First-principles data

rhombohedral GaRhF<sub>6</sub> (No. 148) was studied in DFT (PBEsol), where its static dielectric constant equals 6.0.

Within DFT (r2SCAN), orthorhombic YNi<sub>4</sub>Sn (No. 65) is found to have a lattice constant a of 5.010 Å, a lattice constant b of 8.824 Å, a lattice constant c of 4.071 Å, a density of 8.164 g/cm³, a mean distance to the nearest neighbour of 2.525 Å and a mean distance from Sn to its 8 nearest neighbours of 2.573 Å.

cubic Na<sub>3</sub>AgI<sub>3</sub>Br (No. 221) was studied in DFT-LDA (remark: doubtful: it includes the strain energy of another functional's geometry), where its formation energy equals -1.27 eV per atom.

CdY2Ag (P4/mmm) (on the lattice of MgY2Ag) was studied in DFT (r2SCAN) (remark: without LO-TO splitting), where its highest zone-center phonon equals 142 cm⁻¹.

orthorhombic WMo<sub>5</sub> (No. 65) was studied in SevenNet-l3i5 (machine-learned potential) (remark: without LO-TO splitting), where its highest zone-center phonon equals 213 cm⁻¹.

Within optB86b-vdW, orthorhombic YCoAl<sub>2</sub> (No. 63) (remark: doubtful: it includes the strain energy of another functional's geometry) is found to have a formation energy of -0.56 eV per atom.

Within r2SCAN+D3(BJ), PoCl (C2/m) (+2.25% biaxial strain in the (001) plane) is found to have an energy relative to the unstrained cell of 5.366 meV/atom and a mean in-plane stress, positive in tension of 1.122 GPa.

Ta2AgAl5 (P4/mmm) was studied in DFT (PBEsol), where its bulk modulus equals 137 GPa.